zinc-blende BAs, platinum diffusing interstitially, q=0 by RPA+ on HSE06's orbitals (remark: r2SCAN's value in the smaller cell, where this and the later corrections are taken, differs from the larger cell's by 0.21 eV; this method missed its lab check) → three-dimensional diffusion barrier 1.02 eV
tetragonal ZrO2 [P4_2/nmc, #137], vacancy-assisted diffusion of substitutional fluorine on oxygen sites, q=+3 by HSE06 hybrid DFT (remark: The guest and the vacancy have formal charges of one sign, so they may repel, and be kept together only by the definition) → migration barrier in the (0 0 1) plane 0.57 eV, peak energy of the highest guest-atom jump 0.15 eV